DFT results

a-In-Zn-O (cation ratio In:Zn = 5:1), In atom (bonded to 6 O; 3.94 Å from the defect) at an O vacancy holding one H (charge +1; as H on metal; the missing O was bonded to 1 In and 2 Zn; nearest metals Zn at 1.8 Å, Zn at 1.9 Å, In at 2.0 Å, In at 3.2 Å and In at 3.7 Å) by LAK on r2SCAN geometries (remark: such values missed their lab check, which had only other elements; a learned potential made the glass) → indium-115 quadrupolar coupling C_Q 339 MHz